Computed values

formula  space group  case  method  remark  result
NiAl  Pm-3m  -  r2SCAN  not checked against measurements  ballistic conductance per cross-sectional area of the bulk crystal for [001] transport at room temperature 0.988 ×10¹⁵ S/m²
the aqueous cleavage of the Si-N bond of Si(NH2)2F-NHSiH3 (a cluster model of silicon nitride) by HF with H3O⁺  -  3 further explicit waters, etchant at 1 mol/L, its parts already together, associative path  ωB97M-V/C-PCM//B3LYP-D4  this method missed its lab check; probably overstates the barrier, as another protonated group would leave first; ωB97M-V's Si-N barriers are far below those from measured etch rates  Gibbs energy of activation at 25 °C taken as the largest increase from the reactants or any preceding minimum 33.4 kJ/mol; per-bond log10 TST rate (rate in s⁻¹) for 1 M preassociated etchant at T = 25 °C 6.9
single Rh adatom at an Ni-substituted B-type step of Rh(111), with every second edge atom replaced by Ni  -  -  PBEsol  functionals disagree on its spin; the added element's arrangement is assumed  distance to the nearest Rh atom at the step's foot 2.49 Å; Bader partial charge at the base of the step -0.04 e; absolute Hirshfeld spin moment at the foot of the step 0.00 μ_B
As dangling bond (backed by two Ga and one As) with added H near the interface of Al2O3 on As-terminated GaAs(001)  -  1.2 Å into the GaAs from interface 2, the lower As-terminated (001) face of GaAs against Al2O3  r2SCAN  one site in one model; a lower structure may be missing; not checked against measurements  energy change upon passivation, with atoms supplied by or released as H2 molecules and the Fermi energy at the center of the GaAs bandgap (negative when exothermic) 0.50 eV
monoclinic zirconia  P21/c, no. 14  Mn_i defect  DD-RSH-CAM  a lower state may be missing; not converged with the cell's size; less sure for a partly filled d or f shell; an unsure finite-size correction; the carriers may be the host's own; a charge may not be stable; this method missed its lab check  charge-state transition level (+3/+5) referenced to the VBM 0.69 eV; charge-state transition level (+3/+5) under the CBM 5.60 eV
cubic boron nitride (BN)  F-43m, no. 216  V_B defect, in its lowest form at each charge  r2SCAN  not checked against measurements  acceptor ionization energy (−1/0) 1.69 eV; shift per unit pressure of the (0/-1) defect level measured from the valence band edge, ET − EV 2 meV/GPa; linear pressure coefficient of E_CBM − ε(0/-1) 1 meV/GPa
amorphous SiO2 with 4.1 OH/nm²  -  bis(cyclopentadienyl)dihydridomolybdenum adsorbed on a full inhibitor layer of bis(dimethylamino)dimethylsilane (bound by SiMe2(NMe2)2 + H* → SiC4H12N* + C2H7N; 2.1 per nm²), 1.45 nm² cell  transition-state theory on optB88-vdW//r²SCAN+rVV10  not checked against measurements; one patch of a glass that a learned potential made; the slab has a lower form; with estimated vibrations  Arrhenius activation energy of molecular desorption at 250 °C 0.98 eV; log10(k_des/s⁻¹) for molecular desorption at 150 °C 5.4; log10(k_des/s⁻¹) for molecular desorption at 250 °C 7.6; log10(k_des/s⁻¹) for molecular desorption at 350 °C 9.1
an isolated pair of neutral V and Tl atoms  -  lowest electronic state found, relative to the separate atoms  scalar-relativistic ωB97M-V  not checked against measurements  pair interaction energy at an interatomic distance of 0.3 Å 10356.8 eV; pair interaction energy at an interatomic distance of 0.35 Å 6913.6 eV; pair interaction energy at an interatomic distance of 0.4 Å 4723.7 eV; pair interaction energy at an interatomic distance of 0.45 Å 3333.4 eV; pair interaction energy at an interatomic distance of 0.5 Å 2423.0 eV; pair interaction energy at an interatomic distance of 0.6 Å 1343.1 eV